DFT results

C26H31NO3 in P1 | r²SCAN + spin-orbit coupling | r2SCAN band gap with spin-orbit coupling 4.32 eV
La2ZnO4 in C2/m | r²SCAN + spin-orbit coupling | r2SCAN band gap with spin-orbit coupling 3.57 eV
C24H42Br2N2S2Si2 in P-1 | r²SCAN + spin-orbit coupling | r2SCAN band gap with spin-orbit coupling 2.77 eV
C7H5BrN2 in P21/c | r²SCAN + spin-orbit coupling | r2SCAN band gap with spin-orbit coupling 3.24 eV
Li2PbGeSe2S2 in C2 | r²SCAN + spin-orbit coupling | r2SCAN band gap with spin-orbit coupling 1.52 eV
RbNa2AlF6 in P21/c | r²SCAN + spin-orbit coupling | r2SCAN band gap with spin-orbit coupling 7.33 eV
Sr2Si2O5(OH)2·H2O in Fdd2 | r²SCAN + spin-orbit coupling | r2SCAN band gap with spin-orbit coupling 5.69 eV
CsLiCdP2O7 in Pmc21 | r²SCAN + spin-orbit coupling | r2SCAN band gap with spin-orbit coupling 4.48 eV
Bi2(SO4)3 in R-3c | r²SCAN + spin-orbit coupling | r2SCAN band gap with spin-orbit coupling 3.34 eV
K2LiPaO4 in P2/m | r²SCAN + spin-orbit coupling | r2SCAN band gap with spin-orbit coupling 3.25 eV
Ra2ZnSb2 in Ibam | r²SCAN + spin-orbit coupling | r2SCAN band gap with spin-orbit coupling 0.60 eV
CsRa2Nb3O10 in P4/mmm | r²SCAN + spin-orbit coupling | r2SCAN band gap with spin-orbit coupling 1.85 eV